1. Mg3HgSe4 (space group P-43m, cubic): r2SCAN+rVV10 net spin moment 0.0 Bohr magnetons per atom
2. KTaO3 (space group Fd-3m, cubic): r²SCAN optical dielectric constant calculated with r2SCAN 4.04 [lab value: KTaO3 (Pm-3m): electronic permittivity 4.592]
3. MnHfO3 (space group R3c, rhombohedral): PBEsol+U (remark: without LO-TO splitting) highest Γ-point phonon frequency 748 cm^-1
4. MgBe4CN2 (space group R-3m): GGA-PBE volumetric mass density 2.82 g/cm^3, E_compound − E_competing phases 11 meV atom⁻¹, cohesive energy Ec 5.07 eV/atom
5. Ca4SbAsO (space group I4mm, tetragonal): r2SCAN+rVV10 net spin moment 0.0 Bohr magnetons per atom
6. Rb2KCu3P2 (space group R-3m, rhombohedral): r²SCAN atomic volume 25 Å^3/atom
7. beta-ThAs2: r²SCAN incompressibility 97 GPa
8. Y3Ni4Si4 (space group Immm): r²SCAN volumetric mass density 5.61 g/cm^3, E_compound − E_competing phases 0 meV atom⁻¹, cohesive energy Ec 5.37 eV/atom, Fermi-level density of states 0.61 per eV per atom